| Formula | Space group | Functional | Calculated band-gap energy [eV] |
|---|---|---|---|
| BaAu3Sb | Cmcm | r²SCAN+rVV10 | 0.00 |
| EuAu2Cl8 | I422 | HSE06 | 0.34 |
| orthorhombic SrCa2Te3 | Immm, No. 71 | r²SCAN+rVV10 | 1.94 |
| tetragonal RbPb2Ta3O10 | P4/mmm, No. 123 | r²SCAN | 2.44 |